Calculated properties

Compound & Space group & Functional & Result \\
\hline
RhPdAg4 & Pmmm & HSE06 & mean density of states in a window of roughly ±0.2 eV centred on E_F 0.291 states/eV per atom; degree of spin polarisation around E_F -30.83 %; largest single-site spin moment (m_max) 0.990 Bohr magnetons \\
SnPd2Cu & Fm-3m & TPSS & mean density of states in a window of roughly ±0.2 eV centred on E_F 0.384 states/eV per atom; average band velocity magnitude at E_F 9.161 10⁵ m/s \\
MgLaPt & P4/nmm & HSE06 & mean density of states in a window of roughly ±0.2 eV centred on E_F 0.556 states/eV per atom \\
TaRh2Ni & P4/mmm & rSCAN & mean density of states in a window of roughly ±0.2 eV centred on E_F 0.823 states/eV per atom; average band velocity magnitude at E_F 2.805 10⁵ m/s \\